We ran DFT (PBEsol) on HfCdNa₂Se₂Te₂ (Fmm2) (remark: doubtful) and found that its electron band mass is 0.47 m₀.
When MgAgGaSe2S (P1) is calculated with DFT (r2SCAN), the electron band mass is 0.17 m₀.
When Sn₂BO₃Br (P321) is calculated with DFT (PBEsol) (remark: doubtful), the electron band mass is 0.89 m₀.
We ran DFT (LDA) on TlY₂CsTe₄ (P-6m2) and found that its electron band mass is 0.55 m₀.
We ran DFT (r2SCAN) on Ba2La4SO7 (R3m) and found that its electron band mass is 0.99 m₀.
When AlAuS₂ (R-3m) is calculated with DFT (r2SCAN), the electron band mass is 0.32 m₀.
When SiGe₃S₆Se₂ (P1) is calculated with HSE06+D3(BJ), the electron band mass is 0.67 m₀.
When Sc₃YO₈ (Cm) is calculated with r²SCAN+D3(BJ), the electron band mass is 1.57 m₀.
We ran r²SCAN+rVV10 on PbSrO₂ (Pmc2₁) and found that its electron band mass is 0.36 m₀.
We ran DFT (PBEsol) on CaBa₃Te₄ (P4/mmm) and found that its electron band mass is 0.36 m₀.
When VCu₂CsS₄ (Ama2) is calculated with DFT (PBEsol), the electron band mass is 3.02 m₀.
When Si₅Sn (I-4m2) is calculated with DFT (r2SCAN), the electron band mass is 0.28 m₀.